First-principles data

compound & space group & system & functional & remark & result \\
\hline
yttrium carbodiimide (Y$_2$(CN$_2$)$_3$) & C2/m & silicon-on-nitrogen substitution, 4i position, fractional coordinates 0.31, 0, 0.67 & r2SCAN with HSE06 band edges & further charges may be stable & (+2/+3) defect level above the top of the valence band 1.62 eV; (+2/+3) defect level below the bottom of the conduction band 1.95 eV; (+1/+2) defect level above the top of the valence band 1.82 eV; (+1/+2) defect level below the bottom of the conduction band 1.75 eV; (-1/+1) defect level above the top of the valence band 2.12 eV; (-1/+1) defect level below the bottom of the conduction band 1.45 eV \\
In3PO4 & P63 & S on O's site, site 2b at 1/3 2/3 0.19 & r2SCAN with HSE06 band edges & further charges may be stable & (-2/0) defect level above the top of the valence band 1.08 eV; (-2/0) defect level below the bottom of the conduction band 0.10 eV \\
diindium triselenide (In$_2$Se$_3$) & Imm2 & fluorine-on-selenium substitution, Wyckoff position 2a (0, 0, 0.28) & HSE & - & (0/+1) defect level above the top of the valence band 1.12 eV; (0/+1) defect level below the bottom of the conduction band 0.01 eV \\
α-Al2O3 & R-3c & C on Al's site next to La on Al's site & HSE & C_Al–La_Al(-4) has rearranged away from the named sites; the host may rearrange around C_Al–La_Al(-4); C_Al–La_Al(-4) may not be converged; C_Al–La_Al(-5) can rearrange into a lower defect; C_Al–La_Al(-5) has rearranged away from the named sites; the host may rearrange around C_Al–La_Al(-5); C_Al–La_Al(-5) may not be converged & (-5/-4) defect level above the top of the valence band 6.75 eV; (-5/-4) defect level below the bottom of the conduction band 1.35 eV \\
cubic diamond (carbon) & - & substitutional phosphorus complexed with substitutional sulfur & r²SCAN & P_C–S_C(+3) may not be converged & (+2/+3) defect level above the top of the valence band 0.49 eV \\
α-PbO2-type GeO2 & Pbcn & S on O's site & DD-RSH-CAM & - & (+2/+3) defect level above the top of the valence band 0.87 eV; (+2/+3) defect level below the bottom of the conduction band 4.38 eV; (0/+2) defect level above the top of the valence band 3.00 eV; (0/+2) defect level below the bottom of the conduction band 2.25 eV \\
indium niobate (InNbO$_4$) & P2/c & vacant oxygen site, Wyckoff position 4g (0.24, 0.12, 0.6) & DD-RSH-CAM & further charges may be stable & (0/+2) defect level above the top of the valence band 4.07 eV; (0/+2) defect level below the bottom of the conduction band 1.88 eV; (-1/0) defect level above the top of the valence band 4.54 eV; (-1/0) defect level below the bottom of the conduction band 1.41 eV; (-2/-1) defect level above the top of the valence band 5.86 eV; (-2/-1) defect level below the bottom of the conduction band 0.09 eV \\
ferroelectric orthorhombic hafnia & - & strontium-on-hafnium substitution complexed with a vacant oxygen site & r²SCAN & - & (-1/0) defect level above the top of the valence band 3.48 eV; (-2/-1) defect level above the top of the valence band 4.14 eV; (-4/-2) defect level above the top of the valence band 4.74 eV \\
BaSi$_6$ON$_8$ & Imm2 & fluorine-on-oxygen substitution & r2SCAN with HSE06 band edges & further charges may be stable & (-1/+1) defect level above the top of the valence band 3.47 eV; (-1/+1) defect level below the bottom of the conduction band 2.15 eV \\
CuLaSe$_2$ & P2$_1$/c & bromine-on-selenium substitution, 4e Wyckoff site, (x, y, z) = (0.41, 0.11, 0.72) & r2SCAN with HSE06 band edges & further charges may be stable & (0/+1) defect level above the top of the valence band 1.71 eV; (0/+1) defect level below the bottom of the conduction band 0.02 eV \\
RuAsTe & P2$_1$/c & nitrogen-on-tellurium substitution & HSE & - & (+2/+3) defect level above the top of the valence band 0.57 eV; (+2/+3) defect level below the bottom of the conduction band 1.07 eV; (+1/+2) defect level above the top of the valence band 0.67 eV; (+1/+2) defect level below the bottom of the conduction band 0.97 eV; (-1/+1) defect level above the top of the valence band 0.89 eV; (-1/+1) defect level below the bottom of the conduction band 0.75 eV \\
RuPS & P2$_1$/c & bromine-on-sulfur substitution & DD-RSH-CAM & - & (0/+1) defect level above the top of the valence band 0.47 eV; (0/+1) defect level below the bottom of the conduction band 0.58 eV; (-1/0) defect level above the top of the valence band 0.79 eV; (-1/0) defect level below the bottom of the conduction band 0.26 eV \\
CaMg$_3$C$_4$O$_{12}$ & R32 & fluorine-on-oxygen substitution, 9e Wyckoff site, (x, y, z) = (0.86, 0, 0.5) & r2SCAN with HSE06 band edges & - & (0/+1) defect level above the top of the valence band 3.81 eV; (0/+1) defect level below the bottom of the conduction band 3.23 eV; (-1/0) defect level above the top of the valence band 4.34 eV; (-1/0) defect level below the bottom of the conduction band 2.70 eV \\
gallium(III) arsenide (GaAs) & - & chlorine interstitial defect & DD-RSH-CAM & - & (-1/+1) defect level above the top of the valence band 1.06 eV; (-1/+1) defect level below the bottom of the conduction band 0.46 eV \\
VMgBiO$_5$ & P2$_1$/c & vanadium on the magnesium site & HSE & further charges may be stable & (+2/+3) defect level above the top of the valence band 0.71 eV; (+2/+3) defect level below the bottom of the conduction band 3.69 eV; (+1/+2) defect level above the top of the valence band 1.67 eV; (+1/+2) defect level below the bottom of the conduction band 2.73 eV; (0/+1) defect level above the top of the valence band 3.44 eV; (0/+1) defect level below the bottom of the conduction band 0.96 eV \\
Ca$_8$AsP$_3$I$_4$ & R$\bar{3}$m & lithium-on-calcium substitution, 18h site at (0.16, 0.84, 0.6) & HSE & further charges may be stable & (-1/0) defect level above the top of the valence band 0.36 eV; (-1/0) defect level below the bottom of the conduction band 1.91 eV \\
KAgHfTe2Se & P21/m & N on Se's site & r2SCAN+rVV10 with HSE06 band edges & - & (-1/0) defect level above the top of the valence band 0.03 eV; (-1/0) defect level below the bottom of the conduction band 0.59 eV \\
Ga$_4$ZnAs$_4$S & R3m & sulfur on the arsenic site, Wyckoff position 3a (0, 0, 0.95) & r2SCAN with HSE06 band edges & - & (0/+1) defect level above the top of the valence band 1.42 eV; (0/+1) defect level below the bottom of the conduction band 0.01 eV \\
CuAl3As2Se2 & P-4m2 & F on Se's site & HSE & - & (-1/+1) defect level above the top of the valence band 1.46 eV; (-1/+1) defect level below the bottom of the conduction band 0.57 eV \\
gallium(II) selenide (GaSe) & C2/m & bromine-on-selenium substitution, 4i position, fractional coordinates 0.04, 0, 0.33 & HSE & - & (-1/+1) defect level above the top of the valence band 1.72 eV; (-1/+1) defect level below the bottom of the conduction band 0.43 eV \\
calcium metagermanate wollastonite & - & vacant oxygen site, 2i position, fractional coordinates 0.26, 0.32, 0.27 & r2SCAN with HSE06 band edges & further charges may be stable & (0/+2) defect level above the top of the valence band 1.49 eV; (0/+2) defect level below the bottom of the conduction band 3.93 eV \\
CsTmS2 & R-3m & Cs vacancy & r2SCAN+rVV10 with HSE06 band edges & further charges may be stable; 4f levels left out & (-1/0) defect level above the top of the valence band 0.36 eV; (-1/0) defect level below the bottom of the conduction band 2.64 eV \\
orthorhombic MgSiN2 & Pna21 & Si on N's site, site 4a at 0.11 0.16 0.42 & HSE & further charges may be stable & (-1/0) defect level above the top of the valence band 2.83 eV; (-1/0) defect level below the bottom of the conduction band 2.70 eV \\
double perovskite NbTmBa$_2$O$_6$ & - & nitrogen-on-oxygen substitution & HSE & further charges may be stable; 4f levels left out & (+2/+3) defect level above the top of the valence band 1.01 eV; (+2/+3) defect level below the bottom of the conduction band 3.49 eV; (+1/+2) defect level above the top of the valence band 1.68 eV; (+1/+2) defect level below the bottom of the conduction band 2.82 eV; (-1/+1) defect level above the top of the valence band 1.69 eV; (-1/+1) defect level below the bottom of the conduction band 2.80 eV \\